Compound & Space group & System & Functional & Remark & Result \\
\hline
Cs2PbO3 & #63 & N_O defect (3-fold site), 16.7% N substitution & DFT (PBEsol) & doubtful & maximum local spin moment 0.613 Bohr magnetons \\
TiTaGe2 & Amm2 & (010) surface, 6.1 Å film & DFT (PBE) & - & DOS within ~0.2 eV of E_F 0.927 states/eV per atom \\